Relaxed structures from a DFT study of As on Ge's site next to interstitial H in Ge (Fd-3m); at the measured lattice

They can include metastable forms, forms that only their symmetry keeps from distorting, and reference structures, such as a clean host or a free molecule. Many lattices were held, and may come from another functional. Learned potentials proposed many of the starting structures, and made any amorphous part.

A supercell with the defect (1 As, 63 Ge and 1 H atoms), relaxed in r2SCAN:
65
Lattice="-11.3141 0.0001 0 -0.0001 11.3155 0 0 0 -11.3156" pbc="T T T"
Ge -10.607 0.709 -10.608
Ge -4.963 0.708 -10.619
Ge -7.779 3.542 -10.614
Ge -2.12 3.495 -10.566
Ge -10.618 6.36 -10.623
Ge -4.944 6.358 -10.61
Ge -7.745 9.174 -10.556
Ge -2.115 9.198 -10.615
Ge -6.368 2.127 -9.199
Ge -0.696 2.093 -9.165
Ge -3.537 4.95 -9.187
Ge -9.199 4.957 -9.204
Ge -6.326 7.767 -9.166
Ge -0.699 7.782 -9.203
Ge -9.198 10.604 -9.191
Ge -3.54 10.614 -9.211
Ge -7.8 0.718 -7.79
Ge -2.145 0.698 -7.771
Ge -10.606 3.536 -7.782
Ge -4.962 3.545 -7.78
Ge -7.779 6.36 -7.787
Ge -2.133 6.394 -7.783
Ge -10.632 9.197 -7.766
Ge -4.949 9.218 -7.773
Ge -9.197 2.12 -6.36
Ge -3.539 2.138 -6.369
Ge -6.376 4.948 -6.363
Ge -0.724 4.955 -6.398
Ge -9.178 7.794 -6.385
Ge -3.534 7.828 -6.355
Ge -6.386 10.622 -6.378
Ge -0.768 10.586 -6.343
Ge -10.632 0.694 -4.956
Ge -4.95 0.701 -4.975
Ge -2.115 3.543 -4.954
Ge -10.543 6.304 -5.03
Ge -4.956 6.376 -4.961
Ge -7.745 3.485 -4.931
Ge -7.773 9.192 -4.949
As -2.052 9.087 -4.841
Ge -9.162 4.914 -3.558
Ge -3.552 4.95 -3.556
Ge -9.18 10.63 -3.551
Ge -3.536 10.6 -3.583
Ge -6.326 2.095 -3.523
Ge -0.699 2.13 -3.538
Ge -6.366 7.774 -3.53
Ge -0.269 7.369 -3.126
Ge -2.134 0.711 -2.151
H -10.62 6.467 -2.224
Ge -7.779 0.715 -2.117
Ge -10.617 3.548 -2.117
Ge -4.944 3.538 -2.115
Ge -2.192 6.322 -2.08
Ge -7.793 6.367 -2.123
Ge -4.956 9.202 -2.131
Ge -10.542 9.273 -2.061
Ge -9.198 2.131 -0.712
Ge -3.536 2.116 -0.706
Ge -0.754 4.913 -0.67
Ge -6.366 4.96 -0.716
Ge -9.161 7.803 -0.67
Ge -3.551 7.799 -0.705
Ge -6.377 10.606 -0.704
Ge -0.724 10.641 -0.712

A supercell with the defect (1 As, 63 Ge and 1 H atoms), relaxed in HSE06:
65
Lattice="-11.3141 0.0001 0 -0.0001 11.3155 0 0 0 -11.3156" pbc="T T T"
Ge -10.608 0.71 -10.608
Ge -4.96 0.709 -10.618
Ge -7.78 3.54 -10.612
Ge -2.122 3.498 -10.57
Ge -10.617 6.361 -10.621
Ge -4.947 6.36 -10.61
Ge -7.747 9.18 -10.56
Ge -2.118 9.196 -10.612
Ge -6.367 2.126 -9.198
Ge -0.698 2.098 -9.169
Ge -9.197 4.957 -9.203
Ge -3.537 4.953 -9.189
Ge -6.33 7.771 -9.169
Ge -0.7 7.781 -9.202
Ge -9.198 10.607 -9.191
Ge -3.54 10.614 -9.21
Ge -7.796 0.715 -7.787
Ge -2.143 0.701 -7.773
Ge -10.608 3.536 -7.783
Ge -4.96 3.545 -7.781
Ge -7.779 6.363 -7.786
Ge -2.132 6.393 -7.78
Ge -10.632 9.198 -7.767
Ge -4.95 9.217 -7.774
Ge -9.197 2.12 -6.364
Ge -3.539 2.137 -6.37
Ge -6.372 4.95 -6.365
Ge -0.723 4.953 -6.395
Ge -9.182 7.794 -6.384
Ge -3.532 7.832 -6.355
Ge -6.384 10.619 -6.375
Ge -0.77 10.588 -6.345
Ge -10.633 0.695 -4.956
Ge -4.95 0.702 -4.974
Ge -2.117 3.54 -4.953
Ge -10.544 6.302 -5.027
Ge -4.953 6.377 -4.959
Ge -7.748 3.488 -4.936
Ge -7.777 9.192 -4.948
As -2.052 9.09 -4.845
Ge -9.163 4.916 -3.556
Ge -3.552 4.95 -3.555
Ge -9.183 10.629 -3.551
Ge -3.533 10.599 -3.587
Ge -6.33 2.098 -3.527
Ge -0.7 2.129 -3.538
Ge -6.366 7.776 -3.532
Ge -0.265 7.359 -3.117
H -10.611 6.455 -2.212
Ge -7.779 0.713 -2.12
Ge -2.133 0.707 -2.149
Ge -10.617 3.547 -2.117
Ge -4.947 3.538 -2.117
Ge -2.194 6.32 -2.077
Ge -7.792 6.367 -2.123
Ge -4.953 9.202 -2.133
Ge -10.544 9.27 -2.059
Ge -9.196 2.13 -0.713
Ge -3.537 2.118 -0.709
Ge -0.75 4.915 -0.673
Ge -6.367 4.958 -0.715
Ge -9.162 7.801 -0.672
Ge -3.551 7.798 -0.706
Ge -6.373 10.608 -0.707
Ge -0.723 10.638 -0.71

A supercell with the defect (1 As, 63 Ge and 1 H atoms), relaxed in PBEsol:
65
Lattice="-11.3141 0.0001 0 -0.0001 11.3155 0 0 0 -11.3156" pbc="T T T"
Ge -10.608 0.711 -10.61
Ge -4.961 0.706 -10.619
Ge -7.777 3.538 -10.609
Ge -2.12 3.498 -10.569
Ge -10.619 6.358 -10.625
Ge -4.947 6.358 -10.613
Ge -7.747 9.173 -10.555
Ge -2.113 9.195 -10.611
Ge -6.363 2.124 -9.196
Ge -0.696 2.094 -9.166
Ge -9.197 4.957 -9.206
Ge -3.539 4.951 -9.191
Ge -6.324 7.769 -9.166
Ge -0.695 7.78 -9.201
Ge -9.197 10.607 -9.194
Ge -3.539 10.612 -9.211
Ge -7.801 0.717 -7.789
Ge -2.145 0.698 -7.771
Ge -10.608 3.538 -7.783
Ge -4.96 3.545 -7.778
Ge -7.78 6.362 -7.788
Ge -2.138 6.396 -7.785
Ge -10.632 9.201 -7.765
Ge -4.949 9.22 -7.77
Ge -9.197 2.122 -6.362
Ge -3.537 2.138 -6.368
Ge -6.379 4.948 -6.365
Ge -0.73 4.954 -6.403
Ge -9.179 7.797 -6.386
Ge -3.529 7.832 -6.352
Ge -6.39 10.62 -6.377
Ge -0.775 10.581 -6.339
Ge -10.634 0.693 -4.96
Ge -4.95 0.698 -4.977
Ge -2.113 3.539 -4.951
Ge -10.545 6.301 -5.036
Ge -4.956 6.374 -4.965
Ge -7.748 3.484 -4.929
Ge -7.773 9.189 -4.945
As -2.035 9.063 -4.818
Ge -9.168 4.919 -3.556
Ge -3.554 4.949 -3.559
Ge -9.18 10.63 -3.553
Ge -3.531 10.597 -3.587
Ge -6.324 2.095 -3.525
Ge -0.695 2.128 -3.537
Ge -6.361 7.773 -3.529
Ge -0.266 7.37 -3.127
Ge -2.138 0.713 -2.153
H -10.586 6.454 -2.211
Ge -7.78 0.716 -2.119
Ge -4.947 3.54 -2.114
Ge -10.618 3.55 -2.115
Ge -2.2 6.329 -2.086
Ge -7.797 6.369 -2.126
Ge -4.956 9.206 -2.13
Ge -10.544 9.279 -2.058
Ge -9.196 2.133 -0.712
Ge -3.538 2.12 -0.707
Ge -0.757 4.92 -0.678
Ge -6.372 4.96 -0.717
Ge -9.167 7.801 -0.675
Ge -3.553 7.802 -0.704
Ge -6.379 10.608 -0.705
Ge -0.73 10.646 -0.711

A supercell with the defect (1 As, 63 Ge and 1 H atoms), relaxed in RPBE:
65
Lattice="-11.3141 0.0001 0 -0.0001 11.3155 0 0 0 -11.3156" pbc="T T T"
Ge -10.606 0.71 -10.612
Ge -4.963 0.707 -10.622
Ge -7.777 3.538 -10.61
Ge -2.119 3.491 -10.563
Ge -10.62 6.358 -10.629
Ge -4.945 6.357 -10.614
Ge -2.112 9.194 -10.611
Ge -7.741 9.173 -10.549
Ge -6.363 2.124 -9.196
Ge -0.692 2.09 -9.161
Ge -9.199 4.958 -9.208
Ge -3.538 4.951 -9.191
Ge -6.317 7.765 -9.16
Ge -0.694 7.779 -9.201
Ge -9.197 10.606 -9.194
Ge -3.54 10.613 -9.214
Ge -7.801 0.718 -7.79
Ge -2.148 0.697 -7.77
Ge -10.606 3.54 -7.782
Ge -4.962 3.548 -7.779
Ge -7.783 6.363 -7.789
Ge -2.139 6.398 -7.785
Ge -10.635 9.205 -7.766
Ge -4.944 9.223 -7.767
Ge -9.197 2.123 -6.361
Ge -3.538 2.141 -6.369
Ge -6.382 4.948 -6.364
Ge -0.732 4.954 -6.403
Ge -9.18 7.801 -6.387
Ge -6.391 10.62 -6.377
Ge -3.524 7.836 -6.346
Ge -0.781 10.577 -6.335
Ge -10.636 0.694 -4.964
Ge -4.945 0.695 -4.98
Ge -2.112 3.539 -4.951
Ge -10.544 6.301 -5.041
Ge -4.957 6.376 -4.968
Ge -7.741 3.478 -4.928
Ge -7.773 9.188 -4.944
As -2.021 9.052 -4.808
Ge -9.164 4.916 -3.561
Ge -3.556 4.949 -3.563
Ge -9.182 10.632 -3.558
Ge -3.526 10.591 -3.591
Ge -6.317 2.089 -3.522
Ge -0.694 2.128 -3.536
Ge -6.362 7.772 -3.528
Ge -0.266 7.37 -3.126
Ge -2.14 0.712 -2.155
H -10.597 6.455 -2.211
Ge -7.783 0.717 -2.12
Ge -4.945 3.542 -2.114
Ge -10.62 3.555 -2.115
Ge -2.205 6.331 -2.088
Ge -7.799 6.369 -2.125
Ge -4.956 9.21 -2.132
Ge -10.544 9.284 -2.058
Ge -9.198 2.135 -0.713
Ge -3.537 2.12 -0.707
Ge -0.765 4.919 -0.677
Ge -6.373 4.961 -0.717
Ge -9.163 7.805 -0.67
Ge -3.555 7.806 -0.704
Ge -6.382 10.608 -0.706
Ge -0.732 10.646 -0.711
